Computed values

Q: What does r2SCAN give for SrNb2O6 (space group Pmma)?
A: The energy of formation is -3.09 eV/atom.

Q: What does PBEsol give for monoclinic Hg<sub>3</sub>Sn<sub>3</sub>S<sub>2</sub>Te<sub>4</sub> (space group No. 6)?
A: The energy of formation is -0.20 eV/atom.

Task: estimate the AM05 result for tetragonal Zn<sub>2</sub>SnCdTe<sub>4</sub> (space group No. 82).
Answer: energy of formation -0.18 eV/atom

Q: What does SevenNet-0 (machine-learned potential) give for orthorhombic RuTiAs<sub>2</sub>O<sub>8</sub> (space group No. 38)?
A: The energy of formation is -1.36 eV/atom.

Task: estimate the r2SCAN result for tetragonal GaInIr<sub>2</sub>Fe<sub>2</sub>Hf<sub>2</sub> (space group No. 115).
Answer: energy of formation -0.48 eV/atom

Task: estimate the PBEsol result for cubic LaN<sub>2</sub> (space group No. 225) (remark: doubtful).
Answer: energy of formation 0.39 eV/atom

Task: estimate the LDA result for C14H14N4O4 (space group P-1) (remark: doubtful: it includes the strain energy of another functional's geometry).
Answer: energy of formation -0.31 eV/atom

Q: What does LDA give for cubic InCo<sub>4</sub>U (space group No. 216)?
A: The energy of formation is -0.12 eV/atom.

Q: What does SCAN give for hexagonal PdCaO<sub>3</sub> (space group No. 194)?
A: The energy of formation is -1.56 eV/atom.

Q: What does WC give for trigonal CuAgBrI (space group No. 156) (remark: doubtful: it includes the strain energy of another functional's geometry)?
A: The energy of formation is -0.31 eV/atom.

Q: What does r2SCAN give for orthorhombic Al<sub>4</sub>CuIrBa<sub>2</sub> (space group No. 38)?
A: The energy of formation is -0.50 eV/atom.

Q: What does AM05 give for Rh2CoGe (space group I4/mmm) (remark: doubtful: it includes the strain energy of another functional's geometry)?
A: The energy of formation is -0.28 eV/atom.